First-principles data

Task: estimate the r²SCAN-D4/SMD//B3LYP-D4 result for the cleavage of the Si–Ge bond by aqueous OH⁻ in the Si(GeH3)(OH)2-GeH3 cluster model of SiGe (1 further explicit water, etchant at 1 mol/L, associative path) (remark: this method missed its lab check; with so few waters the barrier may be far off; ωB97M-V's barriers for Ge and SiGe are far above those from measured etch rates).
Answer: ΔG‡ at 25 °C (maximum rise in G from the reactants or any prior minimum) 54.9 kJ mol⁻¹ and common logarithm of the transition-state theory (TST) rate per bond per second in 1 molar etchant at 25 °C 3.2

Task: estimate the r2SCAN result for an O atom (of a hydroxyl; neighbours Ga at 1.90 Å (which has 4 O), Ga at 2.04 Å (5 O); H at 0.982 Å; 0.98 Å from the defect) at interstitial H (charge +1; as a hydroxyl; nearest metals Ga at 2.3 Å, Ga at 2.4 Å, Ga at 2.6 Å, Zn at 2.6 Å and Ga at 3.1 Å) in amorphous Ga-Zn-O with Ga:Zn = 5:1 (remark: such values missed their lab check; a learned potential made the glass).
Answer: ¹⁷O quadrupolar coupling constant C_Q 6.01 MHz and EFG asymmetry parameter η 0.73

Q: What does r²SCAN+rVV10 give for the reaction In-O + H2S → In-SH + H-O of one molecule with one In-O bond in glassy In2O3 (at one 2.1 Å bond picked as typical, with the attacked In bonded to 5 O, and the leaving O to 4 In at angles of 99°, 106° and 126° to the bond, in the product) (remark: a learned potential made the glass; other bonds change too)?
A: The In···O separation of the attacked centre and the leaving atom is 2.99 Å, the d(In–S) between the attacked atom and the S from the molecule is 2.62 Å, the S(molecule)–H(transferred) distance is 1.98 Å and the O···H distance (leaving atom to transferred atom) is 0.97 Å.

Task: estimate the HSE06 result for an In-vacancy defect near the interface of pseudomorphically strained In0.5Ga0.5As on InP(001) (3.7 Å into the InP from interface 1, at a site bonded to 4 P) (remark: one site in one model; the defect moves or rebonds away from this site; this method missed its lab check).
Answer: A_iso(115In) of the atom with the highest spin population, q = 0 2682.0 MHz

Task: estimate the PBEsol ΔSCF on r²SCAN+rVV10 geometries result for a C atom (bonded to 2 C and F; one of 2 alike) of intact adsorbed hexafluorobutadiene on clean monoclinic HfO2(-111) slab (coverage 0.76 per nm²) (remark: its lab check passed, but had no case like this; at best metastable, as a reacted form is lower).
Answer: binding energy E_b of the carbon 1s level with respect to the vacuum level of the surface without adsorbates (calibrated to one measured line) 292.25 eV

Q: What does HSE06 on r²SCAN+rVV10 geometries give for In-substituted GaN in the layered hexagonal phase, kept flat, with In at 16.7% cation-site occupancy (clamped to the wurtzite phase's (0001) plane at +1% biaxial strain, one quasi-random Ga40In8N48 cell) (remark: not checked against measurements)?
A: The energy relative to the wurtzite film is 506.6 meV per formula unit.

Task: estimate the r²SCAN+rVV10 result for a lone HF molecule on free-standing graphene with a one-ring nanopore of six missing atoms (in its physisorption well) (remark: the molecule can also react with the sheet).
Answer: maximum atomic displacement in the sheet 0.02 Å, net spin magnetisation 0.00 Bohr magnetons, largest antiparallel local magnetic moment (magnitude, within the PAW sphere) 0.58 Bohr magnetons and max. local moment magnitude (PAW sphere) 0.59 Bohr magnetons

Task: estimate the binary-encounter-Bethe (BEB) theory on Hartree-Fock orbitals with an ωB97M-V threshold result for gaseous Si(CF3)Cl (name: chloro(trifluoromethyl)silicon) (remark: this method missed its lab check).
Answer: maximum total electron-impact ionization cross section 9.81 Å²

Task: estimate the PBE0-D3(BJ)/SMD//B3LYP-D4 result for aqueous hydrolysis of Ge(OH)3-OH at the Ge–O linkage (3 further explicit waters, in pure water, an alternative to the lowest path found, associative path) (remark: this method missed its lab check).
Answer: ΔG‡ at 25 °C (maximum rise in G from the reactants or any prior minimum) 58.0 kJ mol⁻¹

Q: What does r2SCAN give for O on As's site next to Si on Al's site in zinc-blende AlAs in F-43m (charge 0, C3v symmetry, local vibrational mode: the 7th highest of 8, shared by the defect's O and Si, in a phonon gap)?
A: The KE(defect Si)/KE(mode) is 0.36, the KE(defect O)/KE(mode) is 0.23, the highest single-atom kinetic energy fraction of the mode among 3 As neighbors at 2.45 Å from the defect Si atom is 0.04, the kinetic energy distribution (KED) fraction for the 2nd most contributing of 3 As atoms located 2.45 Å from the defect Si is 0.04, the kinetic energy distribution (KED) fraction for the 3rd most contributing of 3 As atoms located 2.45 Å from the defect Si is 0.04 and the fraction of the mode's kinetic energy on a nearby As atom is 0.03.

Q: What does CCSD(T) with a fixed core hole on r²SCAN+rVV10 geometries give for a C atom (bonded to 3 H and S) of gaseous methanesulfonic acid (MeSO3H) (isolated molecule)?
A: The ΔBE(C 1s) vs. gas-phase CH4 (reference C bonded to 4 H) is 1.32 eV.

Q: What does r²SCAN+rVV10 give for antipolar orthorhombic (Pbca) Hf0.5Zr0.5O2 doped with 12.5 cat.% Gd, charge-compensated by oxygen vacancies on 3.12% of the O sites (clamped to the polar phase's (111) plane at 0% biaxial strain, in its own lowest orientation, one quasi-random Hf14Zr14Gd4O62 cell) (remark: not checked against measurements)?
A: The energy relative to the polar orthorhombic Pca2_1 film is -2.6 meV per formula unit.